Calculations on an extra Ru atom in amorphous Sc2O3 (charge -1, mean over cells' lowest sites) with r2SCAN (remark: this method missed its lab check; a learned potential made the glass) yield a distance from Ru to its nearest neighbor of 2.00 Å.